Computed values

crystal, symmetry, system, functional, net spin on the atom (in its Voronoi cell) [electrons]
monoclinic HfO2, P21/c, "S on O's site next to Ta on Hf's site, charge 0, spin 1/2, on the O site with 3 Hf at a mean 2.08 Å, about C1 symmetry, nucleus: Hf with 7 O at 2.04 to 2.24 Å, 3.35 Å from the atom with the most spin", DD-PBE0 on HSE06 geometries, 0.011